Calculated properties

Within DD-PBE0 on HSE06 geometries, N<sub>As</sub>–O<sub>As</sub> in cubic GaAs (charge 0, spin 1/2, about Cs symmetry, nucleus: As with 4 Ga at 2.45 to 2.46 Å, 6.28 Å from the atom with the most spin, mean of 2 alike) (remark: this charge is never the stable one; the isotropic part lacks core polarization) is found to have an isotropic part of the ⁷⁵As hyperfine interaction of 38.2 MHz and a ⁷⁵As anisotropic hyperfine constant b (A∥ = a + 2b) of 5.25 MHz.